Calculated properties

[DFT-PBEsol] intermetallic RhAl (Pm3̄m, No. 221), random distribution of rhodium vacancies, 11.8 defects per 100 lattice sites, i.e. 24% of the Rh sublattice: d_min(Rh–Rh) = 2.86 Å, shortest Rh–Al distance = 2.44 Å, d_min(Al–Al) = 2.66 Å
[DFT-PBEsol] Rh₃₅Si₆₅ with an amorphous structure, melt-quench model (remark: a learned potential made the glass): minimum Rh–Rh nearest-neighbour separation = 2.69 Å, minimum Rh–Si interatomic distance = 2.25 Å, minimum Si–Si nearest-neighbour separation = 2.29 Å